Computed values

| formula | case | theory | remark | ¹⁷O isotropic hyperfine coupling constant [MHz] | smallest-magnitude principal value of the ¹⁷O hyperfine tensor [MHz] | principal ¹⁷O HFCC (middle in magnitude) [MHz] | largest-magnitude principal value of the ¹⁷O hyperfine tensor [MHz] |
|---|---|---|---|---|---|---|---|
| amorphous InGaZnO4 of low density (5.24 g/cm³) | O atom (neighbours In at 2.01 Å (which has 4 O), In at 2.11 Å (4 O), In at 2.14 Å (6 O); 2.23 Å from the defect) at an O vacancy (charge +1; the missing O was bonded to 2 In and 1 Zn; nearest metals Zn at 1.9 Å, In at 2.3 Å, In at 2.5 Å, Ga at 3.1 Å and Ga at 3.8 Å) | HSE06 on r²SCAN geometries | not checked against measurements; a learned potential made the glass; this form is never the stable one in HSE06 | -75.2 | -68.9 | -69.8 | -86.9 |